Simulation summary

MACE-MPA-0 (machine-learned potential) predicts that FeGe2Sc2Zn4 [I4/mmm, tetragonal] has an enthalpy of formation of -0.29 eV atom⁻¹.

LDA predicts that ClFRb [I4/mmm, tetragonal] (remark: doubtful: it includes the strain energy of another functional's geometry) has an enthalpy of formation of -2.03 eV atom⁻¹.

HSE06 gives PPdRh [P4/nmm, tetragonal] an enthalpy of formation of -0.86 eV atom⁻¹.

BEEF-vdW gives CrMn [P4/nmm, tetragonal] an enthalpy of formation of 0.07 eV atom⁻¹.

HSE06 predicts that Co4CuNi2Pt [P4mm, tetragonal] (remark: doubtful: the cell isn't fully relaxed) has an enthalpy of formation of -0.14 eV atom⁻¹.

r²SCAN gives C7Si5Ti2 [R3m, rhombohedral] an enthalpy of formation of -0.28 eV atom⁻¹.

r²SCAN predicts that CuCdHgGaSe4 [I-4] has an enthalpy of formation of -0.52 eV atom⁻¹.

PBEsol gives Ge6PbSi5 [C222, orthorhombic] an enthalpy of formation of 0.10 eV atom⁻¹.

r²SCAN predicts that CoNi16Ru [C2/m, monoclinic] (remark: doubtful: it includes the strain energy of another functional's geometry) has an enthalpy of formation of 0.02 eV atom⁻¹.

WC gives CoO3Pt [Cmmm, orthorhombic] (remark: doubtful: it includes the strain energy of another functional's geometry) an enthalpy of formation of -0.74 eV atom⁻¹.

HSE06 predicts that SbGaO3 [R3m] has an enthalpy of formation of -1.54 eV atom⁻¹.

LAK gives O12RuY6 [R-3, rhombohedral] (remark: doubtful: it includes the strain energy of another functional's geometry) an enthalpy of formation of -3.36 eV atom⁻¹.

r2SCAN+rVV10 predicts that Fe4Pt3 [R3, rhombohedral] has an enthalpy of formation of -0.21 eV atom⁻¹.

r²SCAN predicts that Ir2CuAl [P4/mmm] has an enthalpy of formation of -0.43 eV atom⁻¹.

SCAN+rVV10 gives H6Li3Re [Fm-3m, cubic] an enthalpy of formation of -0.12 eV atom⁻¹.

MACE-MPA-0 (machine-learned potential) predicts that Co4RhTa [F-43m, cubic] has an enthalpy of formation of -0.18 eV atom⁻¹.

optB86b-vdW gives Au3Ba2GaIn4 [P-4m2, tetragonal] (remark: doubtful: it includes the strain energy of another functional's geometry) an enthalpy of formation of -0.54 eV atom⁻¹.

HSE06 gives FePb2TaO6 [I4/m] (remark: not the ground state; doubtful: it includes the strain energy of another functional's geometry) an enthalpy of formation of -1.92 eV atom⁻¹.

r2SCAN+rVV10 gives Cd8Se5Te3 [Cm, monoclinic] an enthalpy of formation of -0.54 eV atom⁻¹.

r²SCAN predicts that Cr4Ir4Mn [Imm2, orthorhombic] (remark: not the ground state; doubtful) has an enthalpy of formation of -0.06 eV atom⁻¹.

HSE06 predicts that Cs2FeSe2 [Ibam, orthorhombic] has an enthalpy of formation of -1.07 eV atom⁻¹.

LDA predicts that Hf2NiSi4Ti [Pmm2, orthorhombic] (remark: doubtful: it includes the strain energy of another functional's geometry) has an enthalpy of formation of -0.52 eV atom⁻¹.

r²SCAN predicts that Co7Mn [I4/mmm, tetragonal] (remark: doubtful: it includes the strain energy of another functional's geometry) has an enthalpy of formation of -0.07 eV atom⁻¹.

GAM gives In5P3Sb2 [Imm2, orthorhombic] an enthalpy of formation of -0.02 eV atom⁻¹.